formula	symmetry	case	theory	single-atom spring constant k_max along the stiffest direction with all other atoms clamped [eV/Å²]	self-force constant along the middle principal axis with the rest of the lattice frozen [eV/Å²]	on-site force constant along the softest direction (all other atoms fixed) [eV/Å²]
silicon (Si)	-	complex formed by F at an interstitial site and a Bi substitutional, charge 0, C3v symmetry, atom: the defect's F, with 1 Si as neighbours	r2SCAN	15.1	4.86	4.82
quartz (silicon dioxide)	P3₂21	complex formed by F at an interstitial site and a C-for-O substitution, charge -1, C1 symmetry, atom: the defect's C, with 1 F and 2 Si as neighbours	r2SCAN	54.7	29.2	4.20